Calculated properties

| compound | case | method | core-level Si 2p3/2 binding energy (from the vacuum level of the adsorbate-free surface, calibrated to one measured line) [eV] | core-level Si 2p3/2 binding-energy shift (relative to the substrate's own line) [eV] |
|---|---|---|---|---|
| bare Si(100) slab with p(2×2) dimer buckling | surface Si atom (bonded to 3 Si, and to C of the adsorbate; 0.4 Å below the adsorbate-free surface's top heavy atom) beside intact adsorbed CO2, coverage 0.85 per nm² | PBEsol ΔSCF on r2SCAN+rVV10 geometries | 104.44 | 0.10 |